Computed values

alpha-titanium by PBE -> resistivity times mean free path, ρλ (along c) 10.19 10⁻¹⁶ Ω m²
CsO₃Cl (#11), point defect Se_Cl, 25% Se doping by mBJ -> net spin moment of the cell 1 μB, largest spin moment on one atom 0.243 μB